DFT results

Crystal & Functional & Remark & Internal N-H bond length of the adsorbate [angstrom] & Longest Mo–O bond in the adsorbed species [angstrom] \\
\hline
MoO2(HBr)(NH2) adsorbed on Mo/N-terminated β-Mo2N(001) & rev-vdW-DF2 & some starts fell apart, so it may be short-lived & 1.02 & 1.87 \\